DFT results

| Formula | System | Method | Remark | log10 of the reactive sticking probability at 300 °C, assuming no blocking by the layer |
|---|---|---|---|---|
| reaction Ru(dmbd)(CO)3* → Ru(CO)3* + dmbd* on Ru(0001) precovered with 7.5 CO per nm² | 1.59 nm² cell, dmbd: 2,3-dimethylbutadiene | harmonic transition-state theory on RPBE//rev-vdW-DF2 | DFT didn't follow the whole path; an earlier saddle may be higher; may be too fast, as any rise to the separated fragments isn't counted | -47.7 |
| CH3OH* dissociation to CH3O* + H* on N(CH3)2/Mo(110) with 4.5 N(CH3)2 species/nm² | A = 1.12 nm² | harmonic transition-state theory on optB88-vdW//rev-vdW-DF2 | the same calculation in rev-vdW-DF2 missed its lab check on clean surfaces' barriers; the layer rearranges into a higher form than its reference, and a lower one may exist; any barrier to entering the layer is left out | -1.9 |